Crystal & Method & Remark & 0 K thermochemical threshold energy [eV] \\
\hline
gas-phase dissociative ionization e⁻ + SiCl2(NMe2) → SiCl2 + NMe2⁺ + 2 e⁻ & PBE0-D3(BJ)//ωB97X-D3(BJ) & not checked against measurements; a ground state's spin is unsure; the ion is taken intact, though it has a lower isomer & 11.01 \\